DFT results

## wurtzite AlN [P63mc], B on Al's site next to Y on Al's site, charge -1, spin 1/2, about Cs symmetry, nucleus: Al with 4 N at 1.88 to 1.92 Å and 1 B at 2.39 Å, 2.39 Å from the atom with the most spin, mean of 2 alike
r2SCAN on HSE06 geometries results
remark: the isotropic part lacks core polarization
isotropic hyperfine parameter a for ²⁷Al: -9.41 MHz
²⁷Al anisotropic hyperfine constant b (A∥ = a + 2b): 7.42 MHz